Simulation summary

Q: What does RPBE ΔSCF on r2SCAN+rVV10 geometries give for a C atom (in C11H10Co2O5; bonded to O and Co, and to 3 Mo of the surface; one of 4 alike) of the adsorbed product of the step CCTBA → CO* + C11H10Co2O5* (CCTBA dissociates at its Co-C bond) on bare Mo(110) (coverage 0.89 per nm²) (remark: its lab check passed, but had no case like this; the product may have lower forms)?
A: The EB(C 1s) (EF = 0, calibrated to one experimental line) is 284.69 eV.

Task: estimate the r2SCAN ΔSCF on r2SCAN+rVV10 geometries result for a C atom (in C5O5W; bonded to O and W; C-O 1.15 Å, C-W 2.04 Å; one of 4 alike) of the adsorbed product of the step W(CO)6 → W(CO)5* + CO on hydroxylated α-Al₂O₃(0001) slab carrying 15.3 bridging OH groups per square nanometer of surface (θ = 0.73 nm⁻²) (remark: its lab check passed, but had no case like this; the product may have lower forms).
Answer: C 1s core ionization energy (relative to the vacuum level of the surface with no adsorbate, calibrated using one experimental peak) 291.21 eV

Q: What does HSE06 ΔSCF on r2SCAN+rVV10 geometries give for a C atom (in C2H5Zn; bonded to 2 H, C and Zn) of the adsorbed product of the step O-H* + ZnEt2 → O-ZnEt* + C2H6 on (0001) surface of β-Si₃N₄ with OH and NH coverages of 6.0 and 6.0 nm⁻² (θ = 0.67 nm⁻²) (remark: its lab check passed, but had no case like this; the surface is metastable, as it has a lower form; the product may have lower forms)?
A: The C 1s core ionization energy (relative to the vacuum level of the surface with no adsorbate, calibrated using one experimental peak) is 289.64 eV.

Q: What does r2SCAN ΔSCF on r2SCAN+rVV10 geometries give for a C atom (in C2H5; bonded to 3 H and C) of reacted ZnEt2 (split into C2H6OZn (with OH from the slab, on O) and C2H5 (on Ge)) on Ge(100)-(2×1), with one OH and one H on each dimer, and every OH on the same side of the row (coverage 0.78 per nm²) (remark: its lab check passed, but had no case like this; other products may be lower)?
A: The C 1s core ionization energy (relative to the vacuum level of the surface with no adsorbate, calibrated using one experimental peak) is 289.19 eV.

Q: What does PBEsol ΔSCF on r2SCAN+rVV10 geometries give for a C atom (bonded to 3 H and N) of intact adsorbed HNEtMe on Ru(0001)-(2×2) with 0.25 ML of O in hcp sites (θ = 0.99 nm⁻²) (remark: its lab check passed, but had no case like this)?
A: The EB(C 1s) (EF = 0, calibrated to one experimental line) is 285.34 eV.

Task: estimate the r2SCAN ΔSCF on r2SCAN+rVV10 geometries result for a C atom (in C4H10Al; bonded to 3 H and C; C-C 1.53 Å) of the adsorbed product of the step O-H* + AlEt3 → O-AlEt2* + C2H6 on amorphous Ta₂O₅ with a surface OH density of 4.7 nm⁻² (θ = 0.79 nm⁻²) (remark: its lab check passed, but had no case like this; one small patch, and a learned potential made the glass; the surface is metastable, as it has a lower form; the product may have lower forms).
Answer: C 1s core ionization energy (relative to the vacuum level of the surface with no adsorbate, calibrated using one experimental peak) 289.18 eV

Q: What does r2SCAN ΔSCF on r2SCAN+rVV10 geometries give for a C atom (in C5H12CuNO; bonded to 3 H and C) of the adsorbed product of the step Si-H* + Cu(dmap)2 → Si-Cu(dmap)* + Hdmap (dmap = 1-dimethylamino-2-propoxo) on Si(100)-(2×1), with one H on each dimer atom (coverage 0.85 per nm²) (remark: its lab check passed, but had no case like this; the product may have lower forms)?
A: The C 1s core ionization energy (relative to the vacuum level of the surface with no adsorbate, calibrated using one experimental peak) is 289.20 eV.

Q: What does r2SCAN ΔSCF on r2SCAN+rVV10 geometries give for a C atom (in C11H19O2Ti; bonded to 3 H and C; 4.4 Å above the adsorbate-free surface's top heavy atom; one of 3 alike) of the adsorbed product of the step O-Ti(C5Me5)(OMe)2* + H2O → O-Ti(C5Me5)(OH)(OMe)* + MeOH (earlier: Ti(C5Me5)(OMe)3 binds at O-H and loses OMe as MeOH) on TiO₂(001) (anatase, hydroxylated, terminal OH at 4.7 nm⁻²) (θ = 0.78 nm⁻²) (remark: its lab check passed, but had no case like this; the real surface's full reconstruction is left out; the product may have lower forms)?
A: The C 1s core ionization energy (relative to the vacuum level of the surface with no adsorbate, calibrated using one experimental peak) is 291.24 eV.

Q: What does HSE06 ΔSCF on r2SCAN+rVV10 geometries give for a C atom (in C4F3; bonded to F and C, and to N of the surface) of reacted hexafluorobutadiene (split into 3 × F (on Al) and C4F3 (on Al and N)) on bare, unpassivated (101̄0) AlN (θ = 1.08 nm⁻²) (remark: its lab check passed, but had no case like this; other products may be lower; less sure, as electrons probably drifted into a level that the hole pulls down)?
A: The C 1s core ionization energy (relative to the vacuum level of the surface with no adsorbate, calibrated using one experimental peak) is 293.61 eV.

Task: estimate the r2SCAN ΔSCF on r2SCAN+rVV10 geometries result for a C atom (bonded to 3 H and C; C-C 1.49 Å) of intact adsorbed acetylacetone (enol) on clean β-Ga₂O₃(010) slab (θ = 0.73 nm⁻²) (remark: its lab check passed, but had no case like this; the surface is metastable, as it has a lower form; at best metastable, as a reacted form is lower; a bond of the surface opens).
Answer: C 1s core ionization energy (relative to the vacuum level of the surface with no adsorbate, calibrated using one experimental peak) 290.82 eV

Q: What does r2SCAN ΔSCF on r2SCAN+rVV10 geometries give for a C atom (bonded to 3 H and N; C-N 1.47 Å; one of 4 alike) of intact adsorbed Sn(NMe2)4 on bare, unpassivated (001) surface of the C54 polymorph of TiSi₂ (θ = 0.64 nm⁻²) (remark: its lab check passed, but had no case like this; the thin slab distorts; the surface is metastable, as it has a lower form; partly dissociated, with a bond stretched by over 18%; at best metastable, as a reacted form is lower)?
A: The EB(C 1s) (EF = 0, calibrated to one experimental line) is 285.44 eV.

Q: What does PBEsol ΔSCF on r2SCAN+rVV10 geometries give for a C atom (in C2H5; bonded to 3 H and C, and to Co of the surface) of the adsorbed product of the step ZnEt2 → ZnEt* + Et* on pristine cobalt (0001) substrate (θ = 1.19 nm⁻²) (remark: its lab check passed, but had no case like this; the product may have lower forms)?
A: The EB(C 1s) (EF = 0, calibrated to one experimental line) is 284.60 eV.

Q: What does PBEsol ΔSCF on r2SCAN+rVV10 geometries give for a C atom (in C4H10AlO; bonded to 3 H and C; one of 2 alike) of reacted AlMe2(OiPr) (split into C4H10AlO (on Ge and Si) and CH3 (on Si)) on (100)-oriented Si₀.₅Ge₀.₅ with a bare surface (tilted dimers, p(2×2) superstructure) (θ = 0.82 nm⁻²) (remark: its lab check passed, but had no case like this; one random arrangement of the alloy; other products may be lower)?
A: The C 1s core ionization energy (relative to the vacuum level of the surface with no adsorbate, calibrated using one experimental peak) is 290.25 eV.

Task: estimate the r2SCAN ΔSCF on r2SCAN+rVV10 geometries result for a C atom (in C5H7O2; bonded to H and 2 C) of reacted acetylacetone (enol) (split into C5H7O2 (on Hf) and H (on O)) on bare a-HfO₂ surface (θ = 0.84 nm⁻²) (remark: its lab check passed, but had no case like this; one small patch, and a learned potential made the glass; other products may be lower).
Answer: C 1s core ionization energy (relative to the vacuum level of the surface with no adsorbate, calibrated using one experimental peak) 290.32 eV

Q: What does PBEsol ΔSCF on r2SCAN+rVV10 geometries give for a C atom (in CH3; bonded to 3 H, and to 3 Cu of the surface) of the adsorbed product of the step AlMe3 → AlMe2* + Me* on pristine copper (111) substrate (θ = 1.14 nm⁻²) (remark: its lab check passed, but had no case like this; the product may have lower forms)?
A: The EB(C 1s) (EF = 0, calibrated to one experimental line) is 283.75 eV.

Q: What does PBEsol ΔSCF on r2SCAN+rVV10 geometries give for a C atom (bonded to O and 2 C, and to O of the surface) of intact adsorbed acetylacetone (enol) on clean bixbyite In₂O₃(111) surface (θ = 0.56 nm⁻²) (remark: at best metastable, as a reacted form is lower)?
A: The C 1s core ionization energy (relative to the vacuum level of the surface with no adsorbate, calibrated using one experimental peak) is 292.85 eV.

Q: What does RPBE ΔSCF on r2SCAN+rVV10 geometries give for a C atom (bonded to 3 H and N; one of 4 alike) of intact adsorbed SiMe2(NMe2)2 on pristine tantalum (110) substrate (θ = 0.81 nm⁻²) (remark: its lab check passed, but had no case like this; at best metastable, as a reacted form is lower)?
A: The EB(C 1s) (EF = 0, calibrated to one experimental line) is 286.00 eV.

Q: What does r2SCAN ΔSCF on r2SCAN+rVV10 geometries give for a C atom (in C3H9Si; bonded to 3 H and Si; C-Si 1.88 Å) of reacted SiMe3Cl (split into C3H9Si (on O) and Cl (on Zn)) on bare wurtzite ZnO(10-10) (coverage 0.75 per nm²) (remark: its lab check passed, but had no case like this; other products may be lower)?
A: The C 1s core ionization energy (relative to the vacuum level of the surface with no adsorbate, calibrated using one experimental peak) is 289.41 eV.

Task: estimate the r2SCAN ΔSCF on r2SCAN+rVV10 geometries result for a C atom (in C4H10AlO; bonded to 3 H and Al) of the adsorbed product of the step AlMe2(OiPr) → AlMe(OiPr)* + Me* on pristine aluminum (111) substrate (θ = 0.91 nm⁻²) (remark: its lab check passed, but had no case like this; the product may have lower forms; the hole is probably overscreened in this small cell).
Answer: EB(C 1s) (EF = 0, calibrated to one experimental line) 283.98 eV

Task: estimate the PBEsol ΔSCF on r2SCAN+rVV10 geometries result for a C atom (in C5HCuF6O2; bonded to H and 2 C) of the adsorbed product of the step O-H* + Cu(hfac)2 → O-Cu(hfac)* + Hhfac on (101) surface of α-cristobalite SiO₂ with a single-silanol density of 4.9 nm⁻² (θ = 0.61 nm⁻²) (remark: its lab check passed, but had no case like this; the product may have lower forms).
Answer: C 1s core ionization energy (relative to the vacuum level of the surface with no adsorbate, calibrated using one experimental peak) 291.06 eV

Q: What does HSE06 ΔSCF on r2SCAN+rVV10 geometries give for a C atom (bonded to 3 F and C; one of 2 alike) of intact adsorbed hexafluoroacetylacetone (enol) on amorphous Si₂N₂O with surface densities of 1.7 NH₂, 3.4 OH and 3.4 NH per nm² (θ = 0.85 nm⁻²) (remark: its lab check passed, but had no case like this; one small patch, and a learned potential made the glass; the surface is metastable, as it has a lower form; at best metastable, as a reacted form is lower)?
A: The C 1s core ionization energy (relative to the vacuum level of the surface with no adsorbate, calibrated using one experimental peak) is 297.64 eV.

Task: estimate the r2SCAN ΔSCF on r2SCAN+rVV10 geometries result for a C atom (in C2H6Al; bonded to 3 H and Al; C-Al 1.97 Å) of the adsorbed product of the step O-H* + AlMe3 → O-AlMe2* + CH4 on Y₂O₃(111) (bixbyite, hydroxylated, bridging OH: 3.1 nm⁻²) (θ = 0.52 nm⁻²) (remark: its lab check passed, but had no case like this; the product may have lower forms).
Answer: C 1s core ionization energy (relative to the vacuum level of the surface with no adsorbate, calibrated using one experimental peak) 286.97 eV

Task: estimate the HSE06 ΔSCF on r2SCAN+rVV10 geometries result for a C atom (bonded to O and 2 C) of intact adsorbed acetylacetone (enol) on hydroxylated hexagonal La₂O₃(0001) surface at a coverage of 10.0 OH nm⁻² (θ = 0.83 nm⁻²) (remark: its lab check passed, but had no case like this; one of several forms of this termination; the surface is metastable, as it has a lower form; at best metastable, as a reacted form is lower; a bond of the surface opens; a little less sure, as it converged slowly).
Answer: C 1s core ionization energy (relative to the vacuum level of the surface with no adsorbate, calibrated using one experimental peak) 290.11 eV

Task: estimate the HSE06 ΔSCF on r2SCAN+rVV10 geometries result for a C atom (in C4H12N2Zr; bonded to 3 H and N; one of 4 alike) of the adsorbed product of the step O-H* + O-Zr(NMe2)3* → (O)2Zr(NMe2)2* + HNMe2 (earlier: Zr(NMe2)4 binds at O-H and loses NMe2 as HNMe2) on hydroxylated monoclinic ZrO2(-111), with 4.5 bridging OH per nm² (coverage 0.75 per nm²) (remark: its lab check passed, but had no case like this; the product may have lower forms).
Answer: C 1s core ionization energy (relative to the vacuum level of the surface with no adsorbate, calibrated using one experimental peak) 290.09 eV

Task: estimate the PBEsol ΔSCF on r2SCAN+rVV10 geometries result for a C atom (bonded to F and 2 C, and to Ta of the surface) of intact adsorbed hexafluorobutadiene on clean, distorted cubic TaN(100) surface (θ = 0.65 nm⁻²) (remark: its lab check passed, but had no case like this; the thin slab distorts; the surface is metastable, as it has a lower form; the slab is probably too thin, so it may be 0.4 eV off; at best metastable, as a reacted form is lower).
Answer: EB(C 1s) (EF = 0, calibrated to one experimental line) 286.89 eV

Task: estimate the r2SCAN ΔSCF on r2SCAN+rVV10 geometries result for a C atom (in C4H11NSi; bonded to 3 H and C; one of 2 alike) of reacted SiH3(NEt2) (split into C4H11NSi (on Ir and O), OH (with O from the slab, with no bond to the surface) and H (on Ir)) on (111) surface of iridium with 25% of its fcc hollows occupied by oxygen in a 2×2 superstructure (θ = 0.98 nm⁻²) (remark: its lab check passed, but had no case like this; other products may be lower; the hole is probably overscreened in this small cell).
Answer: EB(C 1s) (EF = 0, calibrated to one experimental line) 284.60 eV

Q: What does PBEsol ΔSCF on r2SCAN+rVV10 geometries give for a C atom (in C2H6N; bonded to 3 H and N; C-N 1.45 Å; one of 2 alike) of the adsorbed product of the step Hf(NMe2)3* → Hf(NMe2)2* + NMe2* (earlier: Hf(NMe2)4 dissociates at its bond to NMe2) on bare a-InGaZnO₄ surface (θ = 0.86 nm⁻²) (remark: its lab check passed, but had no case like this; one small patch, and a learned potential made the glass; the product may have lower forms)?
A: The C 1s core ionization energy (relative to the vacuum level of the surface with no adsorbate, calibrated using one experimental peak) is 290.88 eV.

Q: What does HSE06 ΔSCF on r2SCAN+rVV10 geometries give for a C atom (bonded to 3 F and C; one of 2 alike) of intact adsorbed hexafluoroacetylacetone (enol) on bare In0.5Ga0.5As(110) (coverage 0.69 per nm²) (remark: its lab check passed, but had no case like this; the alloy is an ordered stand-in; less sure, as electrons probably drifted into a level that the hole pulls down)?
A: The C 1s core ionization energy (relative to the vacuum level of the surface with no adsorbate, calibrated using one experimental peak) is 296.92 eV.

Q: What does RPBE ΔSCF on r2SCAN+rVV10 geometries give for a C atom (in C2H5; bonded to 3 H and C) of the adsorbed product of the step GaEt3 → GaEt2* + Et* on bare, unpassivated (100) TiN (θ = 0.86 nm⁻²) (remark: its lab check passed, but had no case like this; the product may have lower forms)?
A: The EB(C 1s) (EF = 0, calibrated to one experimental line) is 285.09 eV.

Q: What does PBEsol ΔSCF on r2SCAN+rVV10 geometries give for a C atom (in C4H10O2P; bonded to 2 H, C and P) of reacted BuPO3H2 (split into C4H10O2P (on W) and OH (on W)) on pristine tungsten (110) substrate (θ = 0.67 nm⁻²) (remark: its lab check passed, but had no case like this; other products may be lower)?
A: The EB(C 1s) (EF = 0, calibrated to one experimental line) is 284.87 eV.

Task: estimate the r2SCAN ΔSCF on r2SCAN+rVV10 geometries result for a C atom (bonded to 3 H and N; one of 4 alike) of intact adsorbed W(NtBu)2(NMe2)2 on bare, unpassivated (100) MgO (θ = 0.57 nm⁻²) (remark: its lab check passed, but had no case like this).
Answer: C 1s core ionization energy (relative to the vacuum level of the surface with no adsorbate, calibrated using one experimental peak) 289.79 eV

Task: estimate the PBEsol ΔSCF on r2SCAN+rVV10 geometries result for a C atom (in C2H5; bonded to 3 H and C) of the adsorbed product of the step ZnEt2 → ZnEt* + Et* on bare Ag(111) (coverage 0.87 per nm²) (remark: its lab check passed, but had no case like this; the product may have lower forms).
Answer: EB(C 1s) (EF = 0, calibrated to one experimental line) 284.09 eV